crystal  space group  functional  remark  energy of mixing from CaRhN and MgRhN in the P4/mmm structure [meV/atom]
CaMgRh2N2  P4/mmm, No. 123  HSE  doubtful: the cell and its end members may not have kept one structure  94.99